monoclinic S4TaZr (space group P2/m) | DFT-LDA | D(E) averaged from about 0.2 eV below to about 0.2 eV above EF 0.346 states/eV per atom